PBEsol, with HSE06's band energies gives trigonal WSeS [P-3m1] (carriers: holes) an acoustic scattering fraction of the p-type resistivity ρac/ρ (nearest 5%) of 40 % and a HSE06 valence-band density-of-states mass of 0.67 m0.

PBEsol, with HSE06's band energies predicts that trigonal RuBr2 [P-3m1] (carriers: holes) has an acoustic scattering fraction of the p-type resistivity ρac/ρ (nearest 5%) of 40 % and a HSE06 valence-band density-of-states mass of 6.39 m0.

PBEsol, with HSE06's band energies predicts that hexagonal WTeSe [P-6m2] (carriers: holes) has an acoustic scattering fraction of the p-type resistivity ρac/ρ (nearest 5%) of 5 % and a HSE06 valence-band density-of-states mass of 0.56 m0.

PBEsol, with HSE06's band energies predicts that hexagonal GaN (carriers: holes) has an acoustic scattering fraction of the p-type resistivity ρac/ρ (nearest 5%) of 40 % and a HSE06 valence-band density-of-states mass of 2.07 m0.

PBEsol, with HSE06's band energies gives InAl3Sb4 [P3m1] (carriers: holes) an acoustic scattering fraction of the p-type resistivity ρac/ρ (nearest 5%) of 5 % and a HSE06 valence-band density-of-states mass of 0.36 m0.

PBEsol, with HSE06's band energies predicts that tetragonal CdBe3Se4 [I-42m] (carriers: holes) has an acoustic scattering fraction of the p-type resistivity ρac/ρ (nearest 5%) of 0.00 % and a HSE06 valence-band density-of-states mass of 0.45 m0.

PBEsol, with HSE06's band energies gives tetragonal AgAl2SbTe2 [I-4m2] (carriers: holes) an acoustic scattering fraction of the p-type resistivity ρac/ρ (nearest 5%) of 5 % and a HSE06 valence-band density-of-states mass of 0.35 m0.

PBEsol, with HSE06's band energies gives tetragonal CaSnTe2 [P4/nmm] (carriers: holes) an acoustic scattering fraction of the p-type resistivity ρac/ρ (nearest 5%) of 0.00 % and a HSE06 valence-band density-of-states mass of 0.73 m0.

PBEsol, with HSE06's band energies predicts that PdO2 [Pnnm] has an acoustic scattering fraction of the p-type resistivity ρac/ρ (nearest 5%) of 15 %, a hole transport relaxation time τh of 220 fs, a μp along the axis of maximum hole mobility, from full matrix elements of 370 cm²/Vs, a magnitude of the Seebeck coefficient at a hole concentration of 10¹⁸ cm⁻³ in that model of 530 μV K⁻¹, a HSE06 valence-band density-of-states mass of 2.47 m0 and a hole weighted mobility μw of 910 cm²/Vs.

PBEsol, with HSE06's band energies gives orthorhombic WMo2Se2S4 [Cmcm] an acoustic scattering fraction of the p-type resistivity ρac/ρ (nearest 5%) of 55 %, a hole transport relaxation time τh of 210 fs, a μp along the axis of maximum hole mobility, from full matrix elements of 660 cm²/Vs, a magnitude of the Seebeck coefficient at a hole concentration of 10¹⁸ cm⁻³ in that model of 400 μV K⁻¹, a HSE06 valence-band density-of-states mass of 0.70 m0 and a product of the hole mobility and the 3/2 power of the relative DOS effective mass of 310 cm²/Vs.